{"compound": "MgZnS2", "space_group": "I41/amd", "method": "BEEF-vdW", "volume [A^3/atom]": 17.5}
{"compound": "Fe2O5", "space_group": "C2/m, no. 12", "method": "DFT-PBEsol", "remark": "not the ground state", "bulk elastic modulus [GPa]": 84}